Simulation summary

With PBEsol ΔSCF on r2SCAN+rVV10 geometries, we obtain for a C atom (in a molecule with no bond to the surface; bonded to 2 H and 2 C; one of 2 alike) of intact adsorbed Ru(EtCp)2 on hydroxylated monoclinic HfO₂ (-111) facet with 2.3 terminal OH and 2.3 μ-OH groups per nm² (areal coverage of 0.76 per square nanometer) (remark: not checked against measurements) a core-level C 1s binding-energy shift (relative to C bonded to 2 H and 2 C in gaseous Ru(EtCp)2) of -0.30 eV. With rev-vdW-DF2 on r2SCAN+rVV10 geometries, we obtain for the reaction B-N + HBr → B-Br + H-N of one molecule with one B-N bond in amorphous Si₂₈B₂₄N₅₄C₈H₁₀ cell representing SiBCN with 8 at.% H (average of 2 typical bonds) (remark: barely checked against measurements; the glass is a bond-switching model; this glass's gap and easiest reactions may be those of defects; probably about 0.2 eV too low, to judge by coupled cluster on molecules; many such bonds gave no path; the molecule may have easier ways to react; at some sites the attacked bond doesn't fully break) an energy of the transition state with respect to the separated reactants (free molecule and glass) of 2.22 eV and an E_TS − E(lowest state of the molecule beside the bond) of 1.56 eV. With DFT-r2SCAN, we obtain for N replacing O near the interface between an Al₂O₃ overlayer and Al₀.₂₅Ga₀.₇₅N(0001) (4.7 Å into the amorphous Al2O3 from interface 1, the Ga face, (0001), of Al0.25Ga0.75N against Al2O3, at a site bonded to 3 Al, Fermi level at the VBM of Al0.25Ga0.75N, against N2 molecules and O2 molecules) (remark: one site in one model; includes a wider rearrangement of the stack; not checked against measurements) a defect formation energy E_f for q = +2 of 4.50 eV and a defect formation energy E_f for q = +1 of 5.31 eV. With r2SCAN + T-matrix and Boltzmann transport, we obtain for Hf on Ga's site in zinc-blende GaSb [F-43m] (charge +1, no free-carrier scattering, 1e20 defects/cm³) (remark: this method missed its lab check on dopants that give free carriers; the defect's scattering is probably a little low) a reduction in lattice thermal conductivity at 300 K of 59 % and a 1/κ_defective − 1/κ_pristine at 300 K of 40 m K/kW. With r2SCAN on HSE06 geometries, we obtain for the Sc-Zr pair (Sc_Al–Zr_Al) in w-AlN (charge -1, spin 1, about Cs symmetry, nucleus: Sc with 4 N at 2.07 to 2.13 Å, part of the defect, 2.79 Å from the atom with the most spin) (remark: transition-metal guests' couplings missed their lab check; the orbital term is left out, and may be large) a ⁴⁵Sc isotropic hfc constant of 15.6 MHz and an axial ⁴⁵Sc HFC parameter b (A_∥ = A_iso + 2b) of 7.44 MHz. With DFT-r2SCAN, we obtain for a Zn atom (bonded to 4 O; 3.98 Å from the defect) at an O vacancy holding one H (charge -1; as H on metal; the missing O was bonded to 1 Ga and 3 Zn; nearest metals Zn at 1.9 Å, Zn at 2.0 Å, Ga at 2.1 Å, Zn at 2.7 Å and Ga at 2.8 Å) in amorphous mixed oxide of indium, gallium and zinc in the atomic proportions 1:3:6 (remark: such values missed their lab check; a learned potential made the glass; metals trap two of the electrons, and in HSE06 such forms are almost never as stable as charge +1) a zinc-67 quadrupolar coupling C_Q of -15.1 MHz and an electric-field-gradient (EFG) asymmetry η of 0.52. With HSE06-D3(BJ)//r2SCAN+rVV10, we obtain for the etch step CH2F2(g) → CH2F (on 1 O) + F (on 2 In) (CH2F2 breaking its C-F bond) on In₂O₃(111) (bixbyite, Ia-3, clean surface) (simulation cell of 1.78 nm²) a computed HOMO–LUMO gap of the thin slab before the step, including surface states of 2.35 eV, an energy of the highest occupied state of the initial slab, referenced to vacuum of -7.22 eV, a LUMO level of the slab before the etch step (E_vac = 0) of -4.87 eV, a computed thin-slab band gap including surface states at the transition state of 2.37 eV and a computed electronic band gap of the product-adsorbed thin slab, with surface states included of 2.38 eV. Calculations on Au on Ga's site in zinc-blende GaP [F-43m] (charge +1, spin 3/2, about Td symmetry) with DD-PBE0 on HSE06 geometries (remark: the ground state is unsure) yield a sum of Au atomic spin populations of 0.47 electrons, a sum of Ga atomic spin populations of 0.32 electrons and a sum of P atomic spin populations of 2.21 electrons. With r2SCAN+rVV10 on r2SCAN geometries, we obtain for one impact of a neutral 25 eV Kr atom on hydrogen-terminated silicon (100) in the 2×1 reconstruction (one H at each end of every dimer) (impinging normally, impact parameters 1.92 Å (Si, 1.2 Å below the top) and 0.14 Å (Si, 2.5 Å below the top), slab 0 K, at the peak-force instant for the projectile) (remark: not checked against measurements; one trajectory, not a mean) a potential energy change ΔE_pot from the resting slab and far-off projectile of 10.90 eV. With DFT-r2SCAN, we obtain for a C dangling bond (backed by three Si) near the interface of SiO2 on the polar faces of 4H-SiC (model 2) (0.8 Å into the 4H-SiC from interface 2, the C face, (000-1), of 4H-SiC against SiO2, total charge 0, reaction: C• + H2 → C-H + H) (remark: one path at one site in one model; the same calculation in HSE06 missed its lab check) an energy change from the isolated neutral dangling bond and gaseous H₂ to the initial state of 0.92 eV, a transition-state energy relative to the isolated neutral dangling bond and gas-phase H₂ of 0.96 eV, an energy of the final state with respect to the neutral dangling bond plus free H₂ of 0.75 eV and an E(separated products) − E(separated reactants) of 0.34 eV. Calculations on the model's 5 O atoms bonded to two Al and two Hf in the amorphous Al2O3 in a stack of o-HfO₂(100) on a-Al₂O₃ with PBEsol on HSE06 geometries (remark: atoms' shifts narrowly missed their lab check; one small model of the interface) yield a ⟨ΔE_B⟩ of O 1s (initial state, zero at the mean line inside the amorphous Al₂O₃) of 0.25 eV, a lowest initial-state shift ΔE_B of the O 1s level relative to its mean in the interior of the amorphous Al₂O₃ of 0.04 eV and a maximum O 1s binding-energy shift in the initial-state approximation, referenced to the mean in the amorphous Al₂O₃ interior of 0.67 eV. Calculations on K diffusing by the vacancy mechanism in Cu [Fm-3m, No. 225] (substituting for Cu, as a complex with a vacant Cu site) with RPBE on r2SCAN geometries (remark: not checked against measurements) yield a 3D migration barrier of 1.06 eV, an E_saddle,max (solute hops) − E_min (solute–vacancy pair) of 1.06 eV and a solute–vacancy binding energy (positive = attractive) of 1.02 eV. Calculations on an interstitial H atom (Hᵢ) in MgO [Fm-3m, No. 225] (net spin moment: 1 μB for charge 0, 0 μB for charge -1) with HSE06 + one-dimensional multiphonon theory (remark: one charge is never the lowest (negative U); such values missed their lab check badly, and real capture can be far faster) yield a direct NMP electron capture cross section, 300 K, charge state 0 of 4.7e-14 cm², a direct NMP electron capture cross section, 150 K, charge state 0 of 6.6e-14 cm², a direct NMP electron capture cross section, 450 K, charge state 0 of 3.8e-14 cm², a nonradiative electron capture coefficient at 300 K, direct multiphonon emission, for a center initially in charge state 0 of 9.2e-07 cm³/s and an activation energy of the electron capture cross-section near 300 K, charge state 0 of -0.01 eV. Calculations on Li diffusing by the vacancy mechanism in Re [P6₃/mmc, No. 194] (substituting for Re, as a complex with a vacant Re site) with RPBE on r2SCAN geometries (remark: the same calculation in r2SCAN missed its lab check on differences between solutes) yield an activation energy of diffusion with equilibrium vacancies of 4.59 eV and an activation energy of diffusion at a fixed vacancy concentration of 1.46 eV. With DFT-r2SCAN, we obtain for Si on C's site near the interface of Al2O3 on 4H-SiC(0001) (3.2 Å into the 4H-SiC from interface 2, the C face, (000-1), of 4H-SiC against Al2O3, at a site bonded to 4 Si) (remark: one site in one model; a metastable level in HSE06; the same calculation in HSE06 missed its lab check) a defect level (0/-1) above E_V of 4H-SiC of 2.35 eV and a defect level (-1/-2) above E_V of 4H-SiC of 1.56 eV. Calculations on Rh at the Ga position (Rh_Ga) in wurtzite GaN (charge -1, spin 3/2, about C3v symmetry, nucleus: Ga with 4 N at 1.95 to 1.97 Å, 5.16 Å from the atom with the most spin) with PBEsol on HSE06 geometries (remark: the isotropic part lacks core polarization) yield a ⁶⁹Ga isotropic hyperfine coupling of -1.68 MHz and an anisotropic part (A∥ − a_iso)/2 of the ⁶⁹Ga hyperfine interaction of 0.23 MHz. With r2SCAN+rVV10, we obtain for one NH3 molecule in borosilicate glass (Si₃₀B₈O₇₂ model, Si:B = 15:4) (at one cell's bottleneck, in a ring of 7 Si, 1 B and 8 O atoms, centred 2.19 Å from the nearest atom of the undisturbed glass, closest contact H to O 2.04 Å) (remark: the glass is a bond-switching model; a lower path may be missing) a length of the activated jump of 4.6 Å, a maximum host-atom displacement between the endpoints of the migration step of 0.5 Å, an E_m of that single hop from its higher-energy site (coarser settings) of 0.70 eV and an E_TS − E(deeper site) for that single hop at coarser settings of 1.29 eV. With DD-PBE0 + transition-state theory with r2SCAN prefactors, we obtain for an O vacancy holding one H in amorphous Al-Sn-Zn oxide (Al:Sn:Zn = 1:2:4) (mean over sites) (remark: a learned potential made the glass; not checked against measurements) a log10(rate/s⁻¹) at T = 100 °C, hydroxyl formation from H bound to metal, lowest-barrier hop, defect charge +1 of -2.8, a log10(rate/s⁻¹) at T = 250 °C, hydroxyl formation from H bound to metal, lowest-barrier hop, defect charge +1 of 1.9 and a log10(rate/s⁻¹) at T = 400 °C, hydroxyl formation from H bound to metal, lowest-barrier hop, defect charge +1 of 4.5. Calculations on the surface reaction SiH₃CH₃_ad → SiH₂CH₃_ad + H_ad on Si-terminated Mo₃Si(110) in the presence of 17.0 coadsorbed O per nm² (in-plane cell area 1.35 nm²) with r2SCAN+rVV10//rev-vdW-DF2 (remark: the same calculation in rev-vdW-DF2 missed its lab check on clean surfaces' barriers; the layer has a lower arrangement that the search missed; the surface itself rearranges; counts from the reactant's rearranged layer; the top may be too high, as its layer is in a higher form than the reactant's; the search may have missed a lower arrangement of the layer; may include a further rebuilding of the surface) yield a transition-state energy relative to the gas-phase reactant of 0.46 eV. Calculations on an ordered monolayer of the alkyne C10H18 (R-C≡CH → RCC* + ½ H2, R = octyl) on pristine Ni(111) with r2SCAN+rVV10 on rev-vdW-DF2 geometries (remark: this kind of calculation missed its lab check) yield a grafting density σ with minimum energy per molecule (σ = 3.85, 4.81 or 5.5) of 4.81 molecules/nm². Calculations on the reaction HCOOH* → HCO* + OH* on Ru(0001) precovered with 1.9 (MeCp) per nm² (in-plane cell area 1.59 nm²) with harmonic transition-state theory on rev-vdW-DF2 (remark: this method missed its lab check on clean surfaces' barriers; any barrier to entering the layer is left out) yield a log10 of the reactive sticking probability at 300 °C, assuming no blocking by the layer of -0.3. Calculations on the vacancy-O pair (V_Si–Oᵢ) in 4H-SiC (Si site with quasi-cubic stacking, spin magnetic moments of 1 μB in the -1 charge state and 0 μB in the -2 charge state, with the -1 state in a metastable atomic configuration) with DFT-HSE06 (remark: the same atoms are lower as another defect; such values missed their lab check) yield a PL FWHM (0 K, hole capture, initial charge -2) of 0.40 eV. Calculations on an O atom (bonded to 1 In and 2 Zn; 2.48 Å from the defect) at an O vacancy (charge +2; the missing O was bonded to 2 In and 2 Zn; nearest metals Zn at 2.3 Å, In at 2.3 Å, In at 2.4 Å, Zn at 2.9 Å and Zn at 3.2 Å) in amorphous mixed oxide of indium, gallium and zinc in the atomic proportions 1:1:2 with DFT-r2SCAN (remark: not checked against measurements; a learned potential made the glass; includes a lasting rearrangement of the glass; without the cell's charged background, about 0.2 eV higher per unit of positive charge; with the core hole its sign may differ) yield an initial-state O 1s binding energy relative to the average for oxygen in the defect-free film of -0.16 eV and a ΔE_B(O 1s, initial state) with respect to the same site in the defect-free cell of 0.39 eV. Calculations on an extra Cr atom in amorphous Si3N4 (charge 0, mean over cells' lowest sites) with DFT-r2SCAN (remark: a learned potential made the glass; the guest binds to a flaw of the glass in some cells) yield a Bader charge of Cr of 1.31 e and a spin moment of the whole cell (N↑ − N↓) of 4 μB. Calculations on the reaction Et* + H* → C2H6 (ligand's removal by adsorbed hydrogen; following C2H6 → Et* + H*) on bare Pt(111) surface (A = 1.07 nm² per surface cell) with transition-state theory on rev-vdW-DF2//r2SCAN+rVV10 (remark: not checked against measurements; its electronic state is in doubt) yield a log₁₀ of the first-order rate constant for barrier crossing at 100 °C, in s⁻¹ of 2.3, a log₁₀ of the first-order rate constant for barrier crossing at 200 °C, in s⁻¹ of 4.6, a log₁₀ of the first-order rate constant for barrier crossing at 300 °C, in s⁻¹ of 6.1 and a log₁₀ of the first-order rate constant for barrier crossing at 400 °C, in s⁻¹ of 7.2. Calculations on the reaction Si-Si + CH3OH → Si-OCH3 + H-Si of one molecule with one Si-Si bond in hydrogenated amorphous SiC with 42 atomic percent hydrogen (simulated as Si₄₀C₄₄H₆₀) (final state, representative 2.47 Å Si–Si bond, attacked Si with 3 C + 1 Si neighbours, leaving Si with 3 C + 1 Si neighbours at 94°, 119°, 126° to the bond) with r2SCAN+rVV10 (remark: the glass is a bond-switching model) yield a Bader charge on the attacked Si atom of 2.85 e, a QTAIM charge of the leaving Si atom of 2.74 e, a QTAIM charge of the molecule's O atom of -1.44 e and a partial charge (Bader) on the transferred H of -0.65 e. With r2SCAN+rVV10 on rev-vdW-DF2 geometries, we obtain for an ordered monolayer of the alcohol C10H5F17O (R-OH → RO* + H*, R = 1H,1H,2H,2H-perfluorodecyl, H* on a surface anion) on bare La₂O₃(0001) in its hexagonal polymorph (Γ = 2.99 molecules nm⁻², 2/cell) (remark: this kind of calculation missed its lab check; such changes were mostly too negative; includes a rearrangement of the surface) a Φ_coated − Φ_uncoated (step in E_vac at zero band bending) of -0.40 eV. Calculations on CH₃OH* → CH₃O* + H* on Rh(111) with 2.5 Me-amd per nm² (1.57 nm² cell, Me-amd: N,N'-dimethylacetamidinate) with harmonic transition-state theory on rev-vdW-DF2 (remark: this method missed its lab check on clean surfaces' barriers; any barrier to entering the layer is left out) yield a log10 of the reactive sticking probability at 300 °C, assuming no blocking by the layer of -2.8. Calculations on a Na adatom on Ir(100) with RPBE (remark: the same calculation in r2SCAN+rVV10 missed its lab check on barriers) yield an E_d (hopping, easiest direction) of 0.132 eV. With DFT-HSE06, we obtain for the Zn-Zn pair (Zn_Al–Zn_Al) in alpha-Al₂O₃ [R-3c, No. 167] (charge -1, spin 1/2, about C1 symmetry, nucleus: O with 3 Al at 1.82 to 1.93 Å and 1 Zn at 1.92 Å, 3.91 Å from the atom with the most spin) (remark: HSE06, which gave the structure, may spread the hole too far) a ¹⁷O principal hyperfine coupling constant (smallest in magnitude) of -2.43 MHz, a ¹⁷O principal hyperfine coupling constant (middle by magnitude) of -2.50 MHz, a ¹⁷O HFC principal value A_ii (greatest in magnitude) of -25.8 MHz and an A_iso^core(¹⁷O) of 6.31 MHz. With LAK on r2SCAN geometries, we obtain for an O atom (bonded to 2 In and 2 Zn; 3.34 Å from the defect) at interstitial H (charge +1; as a hydroxyl; nearest metals Zn at 2.4 Å, In at 2.7 Å, In at 2.7 Å, In at 2.8 Å and Zn at 2.9 Å) in amorphous mixed oxide of indium, gallium and zinc in the atomic proportions 2:1:2 (remark: such values missed their lab check; a learned potential made the glass) a ¹⁷O quadrupolar coupling constant C_Q of 2.16 MHz. Calculations on an O atom (bonded to 2 In and 2 Zn; 2.42 Å from the defect) at an O vacancy (charge +2; the missing O was bonded to 2 In and 2 Zn; nearest metals Zn at 2.1 Å, Zn at 2.3 Å, In at 2.4 Å, In at 2.4 Å and Zn at 2.8 Å) in amorphous In-Zn-O with In:Zn = 1:2 with DFT-r2SCAN (remark: such values missed their lab check; a learned potential made the glass; includes a lasting rearrangement of the glass) yield a ¹⁷O quadrupolar coupling constant C_Q of -3.42 MHz and an electric-field-gradient (EFG) asymmetry η of 0.18.